First-principles data

[r²SCAN+rVV10] orthorhombic CoCsO2 (#64): net spin moment = 0.0 μB per atom